First-principles data

lanthanum palladium gold germanide La2PdAu3Ge4 (P-4m2, No. 115), point defect In(Ge) (site 2 of 3), substituted fraction x = 1/16 | hybrid DFT (HSE06) (remark: doubtful) | energy of substitution: -0.16 eV
Al3 As2 Ga3 N4 (P3m1, No. 156), point defect Pb(Al) (next to 3 N), substituted fraction x = 1/9 | DFT (PBEsol) | near-Fermi-level density of states (DOS, window half-width ≈ 0.4 eV): 0.097 states/eV per atom